First-principles data

1. ZrTi3Si4O16 (space group C2): DFT-PBEsol (remark: doubtful: it relaxed to a cell whose proportions differ from the given one's by over 8%) volume 9 Å³ per atom
2. trigonal NaIrS2 (space group #164): DFT-PBEsol bulk modulus 78 GPa
3. AlB2-type MgB2, Mo_Mg, 1 in every 8 substituted: MACE-MPA-0 (machine-learned potential) substitution energy -1.2 eV
4. β-K2SO4-type Ba2SiO4, Y_Ba (7-fold site), 1 in every 8 substituted: DFT (r2SCAN) substitution energy 1.7 eV
5. (11-20) rhombohedral IrRh2Ni2Al5 surface (space group #160), slab thickness = 4.2 Å: hybrid DFT (HSE06) calculated band gap 0.0 eV
6. rhombohedral In8Al15GeP24 (space group #146): DFT-PBEsol (remark: doubtful) largest spin moment on one atom 0.029 μB
7. monoclinic InTaOBr4 (space group #5), free-standing 2D crystal, thickness of 4 layers: HSEsol+SOC calculated band gap 1.5 eV
8. PbMnBr4 (space group P2/m): HSE06+D3 net moment 0.8 μB per atom